Calculated properties

DFT-PBEsol predicts that ordered Ga0.5Al0.5As0.875Sb0.125 in Pm has a formation energy of -0.33 eV per atom.

DFT-PBE predicts that Ag1 Co1 in Pm-3m has a formation energy of 0.55 eV per atom.

DFT-PBEsol gives ordered PbS0.75Te0.25 in Cm a formation energy of -0.37 eV per atom.

DFT-PBEsol predicts that cadmium(II) sulfide (CdS) in R3m has a formation energy of -0.62 eV per atom. In the lab, CdS (P63mc) shows a formation enthalpy of -0.83909 eV/atom (298 K).

MACE-MPA-0 (machine-learned potential) predicts that Al2 Ga5 O12 Y1 in R3 has a formation energy of -2.44 eV per atom.

PET-MAD-S 1.6 (machine-learned potential) predicts that B3 N4 Sc1 in Imm2 (remark: doubtful: it includes the strain energy of another functional's geometry) has a formation energy of -1.06 eV per atom.

DFT (LDA) gives ordered Mo0.5W0.5Te2 in P-6m2 (remark: doubtful: it includes the strain energy of another functional's geometry) a formation energy of -0.19 eV per atom.

PBE+D3(BJ) gives zinc(II) sulfide (ZnS) in P63/mmc (P63/mmc starting geometry) a formation energy of -0.60 eV per atom. When ZnS (phase not stated) is measured, the formation enthalpy is -202.9 kJ/mol (298 K).